Q: What does r2SCAN give for La₃Mg₃Ru₂ in C2/m?
A: The distance between the nearest lanthanum and ruthenium atoms is 2.40 Å, the distance between the nearest magnesium and ruthenium atoms is 2.72 Å and the Mg–Mg nearest-neighbor distance is 3.28 Å.

Task: estimate the r²SCAN+rVV10 result for C17H15NO4 in P1.
Answer: distance between the nearest hydrogen and oxygen atoms 0.98 Å, distance between the nearest carbon and hydrogen atoms 1.08 Å, distance between the nearest carbon and oxygen atoms 1.22 Å, distance between the nearest oxygen and nitrogen atoms 1.23 Å and C–C nearest-neighbor distance 1.33 Å

Task: estimate the r²SCAN+rVV10 result for MgTl2Po2 in Ibam.
Answer: distance between the nearest magnesium and polonium atoms 2.90 Å and distance between the nearest thallium and polonium atoms 3.36 Å

Task: estimate the r²SCAN+rVV10 result for La₈SiAs₃Te₄ in R-3m.
Answer: distance between the nearest lanthanum and silicon atoms 3.04 Å, distance between the nearest lanthanum and arsenic atoms 3.06 Å and distance between the nearest lanthanum and tellurium atoms 3.27 Å

Q: What does r²SCAN+rVV10 give for CaSc₂Te₄ in Cmcm?
A: The distance between the nearest scandium and tellurium atoms is 2.85 Å and the distance between the nearest calcium and tellurium atoms is 3.11 Å.

Q: What does r2SCAN give for SrMg₂Al in Cmcm?
A: The distance between the nearest magnesium and aluminum atoms is 2.93 Å and the distance between the nearest strontium and aluminum atoms is 3.34 Å.

Q: What does r²SCAN+U+rVV10 give for Fr3Mn2Br7 in I4/mmm?
A: The distance between the nearest manganese and bromine atoms is 2.66 Å and the distance between the nearest francium and bromine atoms is 3.68 Å.

Task: estimate the r2SCAN result for Pd₁₄AgTe in Amm2.
Answer: Pd–Pd nearest-neighbor distance 2.73 Å, distance between the nearest palladium and silver atoms 2.75 Å and distance between the nearest palladium and tellurium atoms 2.75 Å